Crystal	Symmetry	Case	Theory	Remark	Theoretical band gap [eV]	observed
ordered In₀.₁₂₅Ga₀.₆₂₅Al₀.₂₅As	R3m, no. 160	-	DFT-PBEsol	doubtful: the gap is so narrow that the bands may be crossed or inverted	0.13	-
ZrS₃	P2₁/m, no. 11	-	HSE06+D3	-	1.98	optical gap = 2.17 eV (monoclinic, single crystal, optical transmission)
ordered BaSe₀.₂₅Te₀.₇₅	Pmmm, no. 47	at 6 GPa	mTASK	-	2.96	-
Sc₂AsSe	R3̄m, no. 166	-	DFT-HSE06	-	0.00	-
Mg₂Au₂Ga	C2/m, no. 12	-	HSEsol	-	0.00	-
TaInS2	P-6m2	-	HSEsol	-	0.00	-
MgAcGeBr	R3̄m, no. 166	-	RS-DDH	-	1.61	-
ordered Al₀.₂₅In₀.₇₅N	P4̄3m, no. 215	-	DFT-HSE06	-	1.54	-